DFT results

When TeS$_{2}$ (C2, monoclinic) (at p = 1 GPa) is calculated with r2SCAN+rVV10, the maximum first-shell bond length around sulfur is 2.075 Å and the dilatation ΔV/V is -5.681 %.